According to rMS-RPBEl, monoclinic Au₃AgLa₄ (Pm) has a D(E) averaged from about 0.4 eV below to about 0.4 eV above EF of 0.847 states/eV per atom.
According to mBEEF, a neutral Pt vacancy (site 3 of 3) in Sr2Pt4PdGa3 (P-4m2) (30-atom cell) has a D(E) averaged from about 0.4 eV below to about 0.4 eV above EF of 0.427 states/eV per atom.
According to r²SCAN-L, monoclinic AgCu₈Au₉ (Cm) (dopants far apart) has a D(E) averaged from about 0.4 eV below to about 0.4 eV above EF of 0.304 states/eV per atom.
According to r²SCAN+SOC, a substitutional Ag impurity at the In site (Ag_{In}) (site 1 of 4) in tetragonal In₉Y₂Ca (P4/mmm) (1-in-18 replacement) has a D(E) averaged from about 0.4 eV below to about 0.4 eV above EF of 0.396 states/eV per atom.
At the HSE06 hybrid DFT level, MgPt2Zn2Ga2 (R-3m) shows a D(E) averaged from about 0.4 eV below to about 0.4 eV above EF of 0.215 states/eV per atom.
At the GGA-PBEsol level, orthorhombic Mg₃Sr₄ (Cmmm) shows a D(E) averaged from about 0.4 eV below to about 0.4 eV above EF of 1.075 states/eV per atom.
At the GGA-PBEsol level, rhombohedral Mn₃RuS₆ (R-3) (remark: not the ground state) shows a D(E) averaged from about 0.4 eV below to about 0.4 eV above EF of 0.553 states/eV per atom, a spin polarization P close to the Fermi level of -12.74 % and a maximum local spin moment of 2.308 μB.
According to GGA-PBEsol, trigonal TaTi₂B₆ (P-31m) has a D(E) averaged from about 0.4 eV below to about 0.4 eV above EF of 0.218 states/eV per atom.